DFT results

r2SCAN predicts that TmTl3 in Pm-3m has a volume-specific absorption cross-section σ_abs/V of a small sphere in H₂O (400–700 nm) of 15 μm²/μm³ and a volume-specific absorption cross-section σ_abs/V of a small sphere in H₂O (700–1350 nm) of 2.5 μm²/μm³.
r2SCAN predicts that Zr2Cr4Si5 in Ibam has a volume-specific absorption cross-section σ_abs/V of a small sphere in H₂O (400–700 nm) of 12 μm²/μm³ and a volume-specific absorption cross-section σ_abs/V of a small sphere in H₂O (700–1350 nm) of 4.5 μm²/μm³.